Simulation summary

Calculations on Zn-doped Ge (Fd-3m, 6.8×10²⁰ cm⁻³, 1.56 at.% substitutional Zn) (neutral dopants on a regular lattice, r2SCAN cell of the dopant-free crystal, SOC off, L valley used for the CBM) with HSE06 on r2SCAN geometries (remark: this method missed its lab check) yield an optical effective mass of the holes of 0.315 m_e and a unscreened plasma energy of 2.45 eV.
Calculations on As-site-doped AlAs (F-43m) with 6.8×10²⁰ C atoms per cm³ (3.12% of that sublattice) (without spin-orbit coupling, periodic arrangement of neutral dopant atoms, undoped bulk r2SCAN cell dimensions) with HSE06 on r2SCAN geometries (remark: this method missed its lab check) yield an optical effective mass of the holes of 0.535 m_e and a unscreened plasma energy of 1.33 eV.
Calculations on GaAlAs2 (P-4m2) with Zn on 3.12% of the Al sites (3.4×10²⁰ cm⁻³) (ordered alloy, periodic array of neutral dopants, at the undoped r2SCAN lattice, no spin-orbit coupling) with TASK on r2SCAN geometries (remark: the same calculation in HSE06 missed its lab check) yield an optical effective mass of the holes of 0.485 m_e and a unscreened plasma energy of 0.986 eV.